{"compound": "monoclinic hafnia", "system": "point defect Rh_i, charge +2, spin 1/2, about Ci symmetry, nucleus: Hf with 7 O at 2.02 to 2.29 Å, 4.72 Å from the atom with the most spin, mean of 2 alike", "method": "r²SCAN on HSE06 geometries", "remark": "hardly checked against measurements for such a metal; the isotropic part lacks core polarization", "isotropic hyperfine coupling constant of ¹⁷⁷Hf [MHz]": 6.99, "dipolar ¹⁷⁷Hf hyperfine coupling constant T (A∥ = a_iso + 2T) [MHz]": 1.38}